First-principles data

rhombohedral GeTe, interstitial K
functional: r2SCAN+rVV10
remark: the guest may have taken a host atom's site; this charge state isn't settled
nearest-neighbour K–Te distance, charge state -1: 3.19 Å